First-principles data

r2SCAN meta-GGA run on amorphous-phase InGaZnO4, Zn atom (bonded to 4 O; 3.50 Å from the defect) at interstitial H (charge -1; as H on metal; nearest metals Zn at 1.7 Å, Zn at 1.7 Å, Ga at 2.2 Å, In at 2.8 Å and In at 3.0 Å) (remark: such values missed their lab check; a learned potential made the glass; usually not the lowest form at this charge) finished: QCC C_Q for Zn-67 = 22.4 MHz, quadrupolar asymmetry parameter ηQ = 0.34